Computed values

compound	space group	system	method	result
Mg₆GaSb	Pmm2	Mg_Sb⁰, periodic cell with 32 atoms	optB88-vdW	average DOS within approximately ±0.4 eV of the Fermi level 0.445 states/eV per atom
K12C2TeSe	P2/m	-	GGA-PBEsol	average DOS within approximately ±0.4 eV of the Fermi level 0.616 states/eV per atom; mixing energy relative to K₆CSe and K₆CTe in the R3̄m structure -0.603 meV atom⁻¹